r2SCAN+SOC predicts that AuGe2S2 [C2/m] (remark: The undoped crystal's own electrons and holes change the coefficient by 10 μV/K or more up to 10²¹ per cm³ at 300 K, up to 10²¹ at 600 K and up to 10²¹ at 900 K, and the second set's often at heavier doping and lower temperature too. Those values hang on the overlap, and on giving electrons and holes the same relaxation time. r2SCAN can close a real gap. HSE06 gives these bands no gap) has a undoped conductivity over relaxation time (best conducting, 300 K) of 230 ×10¹⁸ per Ω m s, a undoped conductivity over relaxation time (best conducting, 600 K) of 230 ×10¹⁸ per Ω m s, a undoped conductivity over relaxation time (best conducting, 900 K) of 230 ×10¹⁸ per Ω m s, a undoped conductivity over relaxation time (second, 300 K) of 86 ×10¹⁸ per Ω m s, a undoped conductivity over relaxation time (second, 600 K) of 83 ×10¹⁸ per Ω m s and a undoped conductivity over relaxation time (second, 900 K) of 81 ×10¹⁸ per Ω m s. r2SCAN+SOC predicts that Zn2SnGeAs4 [I-4] (remark: The undoped crystal's own electrons and holes change the coefficient by 10 μV/K or more up to 10¹⁸ per cm³ at 600 K and up to 10¹⁹ at 900 K, and the second set's often at heavier doping and lower temperature too. Those values, of which some even have their sign reversed, hang on the gap, and on giving electrons and holes the same relaxation time. r2SCAN usually makes a gap too narrow. HSE06 gives these bands a gap of 0.82 eV) has a undoped conductivity over relaxation time (a, 300 K) of 0.00072 ×10¹⁸ per Ω m s, a undoped conductivity over relaxation time (a, 600 K) of 0.073 ×10¹⁸ per Ω m s, a undoped conductivity over relaxation time (a, 900 K) of 0.40 ×10¹⁸ per Ω m s, a undoped conductivity over relaxation time (c, 300 K) of 0.00070 ×10¹⁸ per Ω m s, a undoped conductivity over relaxation time (c, 600 K) of 0.071 ×10¹⁸ per Ω m s and a undoped conductivity over relaxation time (c, 900 K) of 0.38 ×10¹⁸ per Ω m s. HSE06+SOC predicts that Ba3In2O5Se [P4/mmm] has a undoped conductivity over relaxation time (a, 900 K) of 0.0019 ×10¹⁸ per Ω m s and a undoped conductivity over relaxation time (c, 900 K) of 0.0016 ×10¹⁸ per Ω m s. r2SCAN+SOC predicts that CdAl4As4S [R3m] has a undoped conductivity over relaxation time (a, 900 K) of 7.8e-05 ×10¹⁸ per Ω m s and a undoped conductivity over relaxation time (c, 900 K) of 2.8e-05 ×10¹⁸ per Ω m s. r2SCAN+SOC predicts that CuAlOSe [P4/nmm] (remark: The undoped crystal's own electrons and holes change the coefficient by 10 μV/K or more up to 10²¹ per cm³ at 300 K, up to 10²¹ at 600 K and up to 10²¹ at 900 K, and the second set's often at heavier doping and lower temperature too. Those values hang on the overlap, and on giving electrons and holes the same relaxation time. r2SCAN can close a real gap. HSE06 gives these bands no gap) has a undoped conductivity over relaxation time (300 K) of 78 ×10¹⁸ per Ω m s, a undoped conductivity over relaxation time (600 K) of 85 ×10¹⁸ per Ω m s and a undoped conductivity over relaxation time (900 K) of 92 ×10¹⁸ per Ω m s. r2SCAN+SOC predicts that HfPdSi [Pnma] (remark: The undoped crystal's own electrons and holes change the coefficient by 10 μV/K or more up to 10²⁰ per cm³ at 300 K, up to 10²¹ at 600 K and up to 10²¹ at 900 K, and the second set's often at heavier doping and lower temperature too. Those values, of which some even have their sign reversed, hang on the overlap, and on giving electrons and holes the same relaxation time. HSE06 gives these bands no gap) has a undoped conductivity over relaxation time (c, 300 K) of 12 ×10¹⁸ per Ω m s, a undoped conductivity over relaxation time (c, 600 K) of 19 ×10¹⁸ per Ω m s and a undoped conductivity over relaxation time (c, 900 K) of 27 ×10¹⁸ per Ω m s. r2SCAN+SOC gives YMoN3 [P2_1/m] a undoped conductivity over relaxation time (best conducting, 900 K) of 0.0010 ×10¹⁸ per Ω m s, a undoped conductivity over relaxation time (second, 900 K) of 0.00087 ×10¹⁸ per Ω m s and a undoped conductivity over relaxation time (third, 900 K) of 0.00047 ×10¹⁸ per Ω m s. r2SCAN+SOC predicts that AgZn2BO4 [I-42m] (remark: The undoped crystal's own electrons and holes change the coefficient by 10 μV/K or more up to 10¹⁹ per cm³ at 900 K, and the second set's often at heavier doping and lower temperature too. Those values hang on the gap, and on giving electrons and holes the same relaxation time. r2SCAN usually makes a gap too narrow. HSE06 gives these bands a gap of 2.09 eV) has a undoped conductivity over relaxation time (a, 600 K) of 0.0014 ×10¹⁸ per Ω m s, a undoped conductivity over relaxation time (a, 900 K) of 0.049 ×10¹⁸ per Ω m s, a undoped conductivity over relaxation time (c, 600 K) of 0.0011 ×10¹⁸ per Ω m s and a undoped conductivity over relaxation time (c, 900 K) of 0.039 ×10¹⁸ per Ω m s. r2SCAN+SOC gives platinum tetrafluoride (PtF4) [Fdd2] (remark: The undoped crystal's own electrons and holes change the coefficient by 10 μV/K or more up to 10¹⁸ per cm³ at 900 K, and the second set's often at heavier doping and lower temperature too. Those values hang on the gap, and on giving electrons and holes the same relaxation time. r2SCAN usually makes a gap too narrow. HSE06 gives these bands a gap of 3.33 eV; The holes are so heavy that they may hop rather than move in bands, which the calculation assumes) a undoped conductivity over relaxation time (900 K) of 0.00031 ×10¹⁸ per Ω m s. HSE06+SOC predicts that Au3SbS3 [R3c] has a undoped conductivity over relaxation time (900 K) of 5.6e-05 ×10¹⁸ per Ω m s. r2SCAN+SOC gives BiCuS2 [Pnma] (remark: The undoped crystal's own electrons and holes change the coefficient by 10 μV/K or more up to 10¹⁹ per cm³ at 600 K and up to 10²⁰ at 900 K, and the second set's often at heavier doping and lower temperature too. Those values, of which some even have their sign reversed, hang on the gap, and on giving electrons and holes the same relaxation time. r2SCAN usually makes a gap too narrow. HSE06 gives these bands a gap of 1.07 eV) a undoped conductivity over relaxation time (c, 300 K) of 4.6e-05 ×10¹⁸ per Ω m s, a undoped conductivity over relaxation time (c, 600 K) of 0.027 ×10¹⁸ per Ω m s and a undoped conductivity over relaxation time (c, 900 K) of 0.26 ×10¹⁸ per Ω m s. HSE06+SOC gives 3R-ZrCl2 [R3m] a undoped conductivity over relaxation time (a, 900 K) of 0.0060 ×10¹⁸ per Ω m s and a undoped conductivity over relaxation time (c, 900 K) of 0.0018 ×10¹⁸ per Ω m s.